Crystal	Space group	System	Functional	Result
TaNb10	C2/m	(100)-oriented surface, 16.2 Å thick layer	DFT (r2SCAN)	theoretical band-gap energy 0.00 eV
CdPSe2S	C2/m	-	HSE06+D3	theoretical band-gap energy 2.33 eV
BaBi2F12	P-1	-	r²SCAN+D3(BJ)	length of lattice vector a 4.994 Å; cell length b 5.006 Å; cell length c 9.065 Å
MgCd7Se3Te5	Cm	neutral Se vacancy (site 1 of 2), 32-atom cell	hybrid DFT (HSE06)	theoretical largest energy gap near the Fermi level 1.610 eV; theoretical HOMO-LUMO gap 1.610 eV